Simulation summary

Q: What does r2SCAN meta-GGA give for Au_i in diamond cubic Si in No. 227 (total magnetic moment 1 μB for q = 0 and 0 μB for q = -1, metastable configuration at q = 0) (remark: one charge is never the lowest (negative U); this method missed its lab check)?
A: The ε(0/-) − Ev is 0.72 eV and the Ec − ε(0/-) is 0.06 eV.

Task: estimate the HSE06 hybrid DFT result for Ru_i in monoclinic HfO2 in No. 14 (N↑ − N↓ equivalent to 1 μB at q = +1 and 0 μB at q = 0).
Answer: ε(+/0) − Ev 3.89 eV and Ec − ε(+/0) 1.83 eV

Q: What does r²SCAN+rVV10+SOC give for substitutional chlorine on the sulfur sublattice of an unsupported 2H-MoS2 monolayer at 4% tensile biaxial strain (remark: depends on the cell's size; a carrier spreads over the cell; such values missed their lab check)?
A: The ε(+/0) − Ev is 0.45 eV, the Ec − ε(+/0) is 0.43 eV and the Fermi-level position of the +1/0 charge-state transition, with the vacuum level as zero is -5.45 eV.

Task: estimate the HISS result for Be_Si in alpha-quartz SiO2 in No. 154 (N↑ − N↓ equivalent to 0 μB at q = 0 and 1 μB at q = -1) (remark: the spin is unsure; this method missed its lab check).
Answer: ε(0/-) − Ev 3.01 eV and Ec − ε(0/-) 5.96 eV

Task: estimate the r2SCAN meta-GGA result for C on Si's site next to interstitial H in β-Si3N4 in P63/m (net spin 1 μB at charge -2 and 0 μB at charge -3, in a metastable form at charge -2) (remark: one charge is never the lowest (negative U); this method missed its lab check).
Answer: ε(2-/3-) − Ev 3.25 eV and Ec − ε(2-/3-) 1.74 eV

Task: estimate the HSE06 hybrid DFT result for N on Se's site in free-standing monolayer 2H-MoSe2 (remark: such values missed their lab check).
Answer: ε(+/0) − Ev -0.08 eV, Ec − ε(+/0) 2.06 eV, Fermi-level position of the +1/0 charge-state transition, with the vacuum level as zero -5.80 eV, ε(0/-) − Ev 0.93 eV, Ec − ε(0/-) 1.05 eV and Fermi-level position of the 0/-1 charge-state transition, with the vacuum level as zero -4.79 eV

Q: What does HSE06 hybrid DFT give for S_Si in 4H-SiC (at a cubic (k) Si lattice site, total spin moment 1 μB in the +1 charge state and 0 μB in the 0 charge state) (remark: the same atoms are lower as another defect)?
A: The ε(+/0) − Ev is 2.20 eV and the Ec − ε(+/0) is 0.94 eV.
Experimentally, SiC (4H, P63mc) has a defect level below the conduction band of 410 meV (for S, donor, cubic site (assignment uncertain), Hall effect).

Q: What does r²SCAN+rVV10 give for W-site vacancy in a freestanding trigonal-prismatic (2H) WSe2 monolayer (remark: such values missed their lab check)?
A: The ε(-/2-) − Ev is 1.85 eV, the Ec − ε(-/2-) is -0.15 eV and the Fermi-level position of the -1/-2 charge-state transition, with the vacuum level as zero is -3.49 eV.

Task: estimate the HSE06 hybrid DFT result for Ce_Zr in zirconium oxide (ZrO2) in No. 137 (remark: less sure for a partly filled d or f shell; the carriers may be the host's own; a charge may not be stable; the host's gap may be too narrow; not checked against measurements).
Answer: ε(2+/0) − Ev 1.30 eV and Ec − ε(2+/0) 4.44 eV

Q: What does DD-RSH-CAM + a hydrogenic model with r²SCAN's band mass give for Ge_Zn in zinc indium gallium oxide (ZnInGaO4) in No. 160 (remark: the host's gap may be too wide)?
A: The ε(2+/+) − Ev is 4.36 eV, the Ec − ε(2+/+) is 0.11 eV, the ε(+/0) − Ev is 4.44 eV and the Ec − ε(+/0) is 0.03 eV.

Q: What does HSE06 hybrid DFT give for Fe_Hf in ordered Hf0.5Zr0.5O2 in No. 65 (remark: less sure for a partly filled d or f shell; a charge may not be stable; the host's gap may be too narrow; this method missed its lab check)?
A: The ε(+/0) − Ev is 0.51 eV, the Ec − ε(+/0) is 4.80 eV, the ε(0/-) − Ev is 0.72 eV and the Ec − ε(0/-) is 4.60 eV.

Q: What does HISS give for Pd_Al in alpha-Al2O3 in No. 167 (N↑ − N↓ equivalent to 2 μB at q = -1 and 1 μB at q = -2) (remark: this method missed its lab check)?
A: The ε(-/2-) − Ev is 6.35 eV and the Ec − ε(-/2-) is 3.10 eV.

Q: What does HSE06 hybrid DFT give for P on N's site in wurtzite AlN in P63mc (in its lowest form at each charge) (remark: not checked against measurements)?
A: The ε(2+/+) − Ev is 0.59 eV, the linear pressure coefficient of ε(+2/+1) − E_VBM is 3 meV/GPa and the pressure derivative of the (+2/+1) level depth below the conduction-band minimum is 41 meV/GPa.